At the r²SCAN level, FeCo2Ge2 in Pmma shows a log moment slope with log volume of 2.11 and a hydrostatic bulk modulus of 164 GPa.
According to r²SCAN, SrSc5In3 in P63/mcm has a log moment slope with log volume of 0.31 and a hydrostatic bulk modulus of 57.2 GPa.
According to r²SCAN, Ti5NbNi4 in P4/mmm has a log moment slope with log volume of 2.39 and a hydrostatic bulk modulus of 158 GPa.
According to r²SCAN, YScP in I4/mmm has a log moment slope with log volume of 1.66 and a hydrostatic bulk modulus of 84.8 GPa.